compound & system & functional & shortest Br-H···Cl hydrogen bond length, from adsorbate H to acceptor Cl [angstrom] & largest change in bromine-hydrogen bond length on adsorption [angstrom] \\
\hline
HBr adsorbed on the β-Si3N4(0001) surface bearing 6.0 Cl and 6.0 NH groups per nm² & coverage 0.67 per nm², intact & r²SCAN+rVV10 & 2.59 & 0.006 \\